## pyrite-type ZnSe2 (Pa-3)
HSE06 results
theoretical band gap: 1.68 eV